{"compound": "RhCu8", "space_group": "I4/mmm", "method": "DFT (LDA)", "D(E) averaged from about 0.4 eV below to about 0.4 eV above EF [states/eV per atom]": 0.462}